{"compound": "Sb8Te3(0001) surface", "space_group": "R-3m", "method": "rev-vdW-DF2", "surface energy [J/m2]": 0.24}
{"compound": "V12Ga3Ge (vanadium gallium germanide)", "space_group": "Pmmm", "system": "(013)-oriented surface", "method": "r²SCAN", "surface energy [J/m2]": 2.37}
{"compound": "SrPdAl6", "space_group": "P4/mmm", "system": "(100) surface", "method": "r²SCAN", "surface energy [J/m2]": 1.13}
{"compound": "Co3Ru4", "space_group": "R-3m", "system": "(10-11) surface", "method": "r²SCAN", "surface energy [J/m2]": 2.50}
{"compound": "Bi2O2Te (bismuth oxytelluride)", "space_group": "I4/mmm", "system": "(116)-oriented surface", "method": "r2SCAN+rVV10", "surface energy [J/m2]": 0.61}
{"compound": "Pd6PtIn intermetallic", "space_group": "C2/m", "system": "(001)-oriented surface", "method": "r²SCAN", "surface energy [J/m2]": 1.74}
{"compound": "Y2FeCrO6 (yttrium iron chromium oxide)", "space_group": "P21/c", "system": "(211)-oriented surface", "method": "r²SCAN", "surface energy [J/m2]": 1.49}
{"compound": "BaPt2P3", "space_group": "P21/c", "system": "(001) surface", "method": "r²SCAN", "surface energy [J/m2]": 0.82}
{"compound": "La5Pb2As", "space_group": "Pbam", "system": "(201) surface", "method": "r2SCAN+rVV10", "surface energy [J/m2]": 0.88}
{"compound": "Y5Si4 (yttrium silicide)", "space_group": "Pnma", "system": "(100)-oriented surface", "method": "r²SCAN", "surface energy [J/m2]": 1.07}
{"compound": "Nb3Mo intermetallic", "space_group": "P4/mmm", "system": "(113)-oriented surface", "method": "r²SCAN", "surface energy [J/m2]": 2.72}
{"compound": "ScNb2Al4 intermetallic", "space_group": "I4/mmm", "system": "(101)-oriented surface", "method": "r²SCAN", "surface energy [J/m2]": 1.92}
{"compound": "ThSbSe(111) surface", "space_group": "P4/nmm", "method": "r²SCAN", "surface energy [J/m2]": 0.59}
{"compound": "Ru5Ir intermetallic", "space_group": "P-62m", "system": "(11-22)-oriented surface", "method": "r²SCAN", "surface energy [J/m2]": 3.31}
{"compound": "half-Heusler lithium zinc phosphide(111) surface", "method": "r2SCAN+rVV10", "remark": "may be polar", "surface energy [J/m2]": 0.86}
{"compound": "BaAuZn2Ge", "space_group": "I4mm", "system": "(112) surface", "method": "r²SCAN", "surface energy [J/m2]": 0.75}
{"compound": "Nb4AlSb2 (niobium aluminum antimonide)", "space_group": "I4/mcm", "system": "(110)-oriented surface", "method": "r²SCAN", "surface energy [J/m2]": 1.29}
{"compound": "La2Te (lanthanum telluride)", "space_group": "I4/mmm", "system": "(112)-oriented surface", "method": "r2SCAN+rVV10", "surface energy [J/m2]": 0.88}
{"compound": "Zr2Ni2Ag intermetallic", "space_group": "P4/mbm", "system": "(100)-oriented surface, spin-restricted", "method": "r²SCAN", "surface energy [J/m2]": 2.00}
{"compound": "Sr4ZnO5 (strontium zinc oxide)", "space_group": "I4", "system": "(130)-oriented surface", "method": "r²SCAN", "surface energy [J/m2]": 0.49}
{"compound": "Nb2IrAl3", "space_group": "P63/mmc", "system": "(20-21) surface", "method": "r²SCAN", "surface energy [J/m2]": 2.25}
{"compound": "Ba8Ca8Mo7SeF56(01-1) surface", "space_group": "P1", "method": "r2SCAN+U", "surface energy [J/m2]": 0.48}
{"compound": "Li4Mn3OF11(02-1) surface", "space_group": "P1", "method": "r2SCAN+U", "remark": "may be polar", "surface energy [J/m2]": 0.44}
{"compound": "HfPd3 intermetallic", "space_group": "Pm-3m", "system": "(111)-oriented surface", "method": "r²SCAN", "surface energy [J/m2]": 1.68}
{"compound": "WAlSi", "space_group": "P3212", "system": "(11-21) surface", "method": "LDA", "surface energy [J/m2]": 2.31}
{"compound": "GdTe2 (gadolinium ditelluride)", "space_group": "P4/nmm", "system": "(211)-oriented surface", "method": "r²SCAN", "surface energy [J/m2]": 0.41}
{"compound": "Lu2Pt intermetallic", "space_group": "Pnma", "system": "(011)-oriented surface", "method": "r²SCAN", "surface energy [J/m2]": 1.34}
{"compound": "Mg2ZnSe2S(100) surface", "space_group": "Cmc21", "method": "r²SCAN", "surface energy [J/m2]": 0.49}
{"compound": "Ba5Sb2O2", "space_group": "Ima2", "system": "(101) surface", "method": "r²SCAN", "surface energy [J/m2]": 0.52}
{"compound": "HgZnSn2Sb4 (mercury zinc tin antimonide)", "space_group": "I-4", "system": "(211)-oriented surface", "method": "r2SCAN+rVV10", "surface energy [J/m2]": 0.57}
{"compound": "AlIr2O6 (aluminum iridium oxide)", "space_group": "P321", "system": "(01-11)-oriented surface", "method": "r²SCAN", "surface energy [J/m2]": 1.98}
{"compound": "InAsS4(211) surface", "space_group": "I-4", "method": "r²SCAN", "surface energy [J/m2]": 0.30}